First-principles data

compound	case	theory	remark	result
reaction SiH4* + Cl* → SiH3* + HCl* on Co/Si-terminated CoSi(100) precovered with 8.5 Cl per nm²	A = 1.17 nm²	harmonic transition-state theory on optB88-vdW//rev-vdW-DF2	the same calculation in rev-vdW-DF2 missed its lab check on clean surfaces' barriers; the surface itself rearranges; the layer rearranges into a higher form than its reference, and a lower one may exist; the barrier may be too high, as the path starts above the reactants' lowest state	log10 of the forward rate constant in s⁻¹ at 200 °C, per site at unit coverages -13.7; log10 of the forward rate constant in s⁻¹ at 300 °C, per site at unit coverages -9.5; log10 of the forward rate constant in s⁻¹ at 400 °C, per site at unit coverages -6.6
reaction BCl* + H* → HCl* + B* on Ru(0001)	-	harmonic transition-state theory on optB88-vdW//rev-vdW-DF2	the same calculation in rev-vdW-DF2 missed its lab check on barriers; only an estimate, as no saddle converged	log10 of the forward rate constant in s⁻¹ at 200 °C, per site at unit coverages -7.5; log10 of the forward rate constant in s⁻¹ at 300 °C, per site at unit coverages -3.8; log10 of the forward rate constant in s⁻¹ at 400 °C, per site at unit coverages -1.1; log₁₀(k_−1/s⁻¹), reverse step, per site with θ = 1 for each reacting adsorbate, T = 300 °C 9.8
MoO(OH)I₂* → MoO₂I₂* + H* on Mo(321)	-	harmonic transition-state theory on rev-vdW-DF2	this method missed its lab check on barriers; a bond is so stretched that an adsorbate may be little more than its pieces; the barrier may be far too high, as the path may not begin at the reactant's lowest pose	log₁₀ of the forward rate constant kf (s⁻¹) at 200 °C 6.3; log₁₀ of the forward rate constant kf (s⁻¹) at 300 °C 7.5; log₁₀ of the forward rate constant kf (s⁻¹) at 400 °C 8.3
surface reaction SiOH* → OH* + Si* on the Si-terminated Mo₃Si(110) surface	-	harmonic transition-state theory on RPBE//rev-vdW-DF2	-	log₁₀ of the forward rate constant kf (s⁻¹) at 200 °C 6.5; log₁₀ of the forward rate constant kf (s⁻¹) at 300 °C 7.5; log₁₀ of the forward rate constant kf (s⁻¹) at 400 °C 8.3; log₁₀(k_−1/s⁻¹), reverse step, per site with θ = 1 for each reacting adsorbate, T = 300 °C 7.9